Computed values

1. m-hafnium dioxide, hydrogen interstitial defect next to a titanium-on-hafnium substitution ($\mathrm{H_{i}}$–$\mathrm{Ti_{Hf}}$), spin-polarized, total moment 0 μB at charge state +1 and 1 μB at charge state 0, not the lowest-energy structure but a metastable one at charge state +1: HISS (remark: such values missed their lab check) relaxation energy (charge +1, from the geometry of charge 0) 1.11 eV, Huang Rhys factor (charge +1, from the geometry of charge 0) 20, effective phonon energy (charge +1, along the +1/0 configuration coordinate) 51 meV, relaxation energy (charge 0, from the geometry of charge +1) 1.16 eV, Huang Rhys factor (charge 0, from the geometry of charge +1) 22, effective phonon energy (charge 0, along the +1/0 configuration coordinate) 48 meV